Computed values

PBEsol gives Si: silicon with 1 B and 1 H added, and 3 Si removed, structure 9c27ce an energy relative to the starting structure of -1.61 eV.